formula & case & theory & remark & Arrhenius parameter Ea for the rate constant from the adsorbed state at 250 °C [eV] & log10 of the rate constant from the adsorbed state in s⁻¹ at 250 °C \\
\hline
OH-terminated amorphous HfO2 (6.7 OH nm⁻²) & reaction [C6H6N]* + Hf(OiPr)4 → OiPr* + [C6H6N]Hf(OiPr)3 (Hf(OiPr)4 = tetraisopropoxohafnium) at a full inhibitor layer of aniline (bound by aniline + OH* → C6H6N* + H2O; 4.2 per nm²), 1.19 nm² surface unit cell, gas-phase pressure of 10 Pa & transition-state theory on optB88-vdW//r²SCAN+rVV10 & not checked against measurements; crowded by its periodic images; from a constrained structure, not a true saddle; one patch of a glass that a learned potential made; with estimated vibrations & 1.66 & -5.1 \\